Calculated properties

[MACE-MPA-0+D3(BJ) (machine-learned potential)] Hf3S2Se2Te2 (C2), neutral hafnium vacancy defect (site 1 of 3), 27-atom supercell, referenced to the pure elements (remark: doubtful: the cell, or its vacuum, may be too small for this result): defect formation energy = 5.28 eV
[HSE06] AcOCl (P4/nmm): lattice constant a = 4.248 Å, lattice constant c = 7.127 Å, density = 7.190 g/cm³, mean distance to the nearest neighbour = 2.726 Å, shortest distance between two atoms = 2.469 Å; vs expt.: a = 4.24, c = 7.07 Å (PbFCl type, X-ray diffraction), density 7.23 g/cm³ (298 K)
[TASK] CdO (Pm-3n), neutral oxygen vacancy defect, supercell size: 24 atoms: median energy of the optical transitions = 4.834 eV
[r²SCAN] KTiS2 (R3m): volume = 20.6 Å³/atom
[PBEsol] Cu3BiTe4 (Fmm2) (remark: doubtful: the k-mesh, or the interpolation on it, may be too coarse): lattice constant a = 8.555 Å, lattice constant b = 8.609 Å
[HISS] La2Pd4NiSb3 (P-4m2): density of states within about 0.4 eV of the Fermi level = 0.412 states/eV per atom
[HSE06] Sn2Bi3InSe8 (C2/m): calculated widest gap near the Fermi level = 0.737 eV, calculated gap between filled and empty levels = 0.737 eV
[r²SCAN] MgCd2ZnSe4 (P-42m), neutral cadmium self-interstitial, 32-atom supercell, referenced to the pure elements: defect formation energy = 2.56 eV
[r²SCAN] Mg2Ir2Al (Immm), (100) surface, 7.8 Å film: surface energy = 1.91 J/m2
[r²SCAN] In2Sn (C2/m), (0 0 1) surface plane, 6.5 Å slab: work function = 4.23 eV
[SCAN+rVV10] Ta2RuRhCo2Al2 (P-4m2): net moment = 0.38 μB/atom
[EV93] Pb2CoWO6 (C2/m), vanadium replacing tungsten, 1 in every 4 substituted (remark: not the ground state): net spin moment of the cell = 13 μB, largest spin moment on one atom = 2.743 μB
[r²SCAN+SOC] FrNaH2 (P4/nmm), (1 0 0) surface plane, 9.0 Å slab: calculated band gap = 3.10 eV
[PBEsol+DMFT] L12 PtNi3 (Pm-3m), (311) surface, 5.4 Å film: largest lasting moment of a d shell in the paramagnet = 0.798 μB, largest instantaneous moment of a d shell = 1.063 μB, mass enhancement of the quasiparticles = 3.639
[LDA] MgZn4SeS4 (Cm): calculated band gap = 1.50 eV
[HSE06] SrSeO3 (P21/m), (100) surface, 4.2 Å film: electron affinity = 0.97 eV